First-principles data

With PBEsol, we obtain for In3AlSb4 (space group Cm) (+2% biaxial strain in the (010) plane) a cell volume per atom of 34 Å3/atom.